Computed values

HfZrSe2Te2 [P-3m1], +1% biaxial strain in the (0001) plane, other dimensions held; HSE06+D3(BJ); calculated Eg: 0.00 eV
Ag2Al7 [P-31m]; HISS; calculated Eg: 0.00 eV
Ba5P4 [Cmce, #64], under biaxial strain of -1.5% in the (001) plane; PBEsol; calculated Eg: 0.81 eV
CuMgO2 [Cmme, #67]; PBEsol+U; calculated Eg: 0.00 eV
TaSeS [P2/m, #10]; r2SCAN; calculated Eg: 0.00 eV; vs expt.: TaSeS (phase not stated): band gap = 0 eV (a metal, no gap)
ZnTeO4 [P2/c, #13], same cell size and shape as ZnWO4; r2SCAN (remark: doubtful: two programs disagree under PBEsol); calculated Eg: 1.51 eV
Si7C [Pmm2, #25], [100] axis strained by -2.4%, remaining dimensions unchanged; HSE03; calculated Eg: 0.00 eV
Ru4W3Ta2 [P-3m1, #164], same cell size and shape as Ta2W3Mo4; LAK; calculated Eg: 0.00 eV
LiCsSe [P-6m2, #187]; HSE12; calculated Eg: 3.39 eV
ordered Cs1.5Rb0.5AuP [Pm, #6], under biaxial strain of -3% in the (001) plane; r2SCAN; calculated Eg: 0.83 eV
In4PAsSb2 [Pmm2]; HSEsol; calculated Eg: 0.25 eV
AlBN2 [Pmn21], at 4 GPa; r2SCAN; calculated Eg: 4.90 eV
Zn2AgRu [Fm-3m, #225]; HSE06; calculated Eg: 0.00 eV
TiSiC2 [R3m, #160], under 6 GPa; HSEsol; calculated Eg: 2.07 eV
TaZrTiSe6 [P3m1, #156], under biaxial strain of +1.5% in the (0001) plane; rVV10; calculated Eg: 0.00 eV
NiZnP [I4/mmm, #139]; PBEsol; calculated Eg: 0.00 eV